Mo$_2$O$_{11}$Ta$_2$ (R$\bar{3}$m)
functional: r2SCAN+D4
modulus of rigidity (G): 27 GPa
elastic modulus: 70 GPa